Calculations on the reaction CO* → C* + O* on Mo(110) precovered with 7.1 CO per nm² (1.12 nm² cell) with optB88-vdW//rev-vdW-DF2 (remark: the same calculation in rev-vdW-DF2 missed its lab check on clean surfaces' barriers; the layer rearranges into a higher form than its reference, and a lower one may exist; the barrier may be too high, as the path starts above the reactants' lowest state) yield a reverse Ea relative to isolated adsorbed products of 2.85 eV.